| Compound | Space group | Method | Computed G0W0+SOC direct–fundamental gap difference [eV] |
|---|---|---|---|
| ZnSc2S4 | Fd-3m | G0W0@r2SCAN (with r2SCAN's spin-orbit coupling added) | 0.00 |